compound, symmetry, system, theory, remark, surface energy [J/m2]
tetragonal MnAl(101) surface, I41/amd, 6.6 Å slab, PET-OMat-S (machine-learned potential), -, 2.09
tetragonal Ga6Sn(101) surface, P4/nbm, 9.4 Å slab, HSE06, doubtful: it includes the strain energy of another functional's geometry, 0.50
BeHgS2, Pmn21, "(100) surface, 7.4 Å film", HSE06, -, 0.22
tetragonal ScHf4Rh5(110) surface, P4/mmm, 9.2 Å slab, PET-OMat-S (machine-learned potential), -, 1.37